Calculated properties

- Nb2Fe3Co (space group R-3m): MACE-MPA-0 (machine-learned potential) bulk elastic modulus 170 GPa